Simulation summary

compound, symmetry, functional, remark, result
W5MoN6, P3m1, SCAN, doubtful: it includes the strain energy of another functional's geometry, enthalpy of formation -0.09 eV per atom
Hf3ZrO8, P-42m, hybrid DFT (HSE06), -, theoretical band gap 6.08 eV